Simulation summary

When WCl5 adsorbed on a full inhibitor layer of bis(dimethylamino)dimethylsilane (bound by SiMe2(NMe2)2 → SiC4H12N* + C2H6N*; 1.1 per nm²) on bare TiN(100) slab (1.78 nm² supercell) is calculated with r2SCAN+rVV10, the shortest distance from the molecule's Cl to the surface's Ti is 2.54 angstrom, the precursor W height relative to the top of the undisturbed layer (highest heavy atom) is 1.2 angstrom and the total Bader charge of the adsorbed molecule is -1.37 e.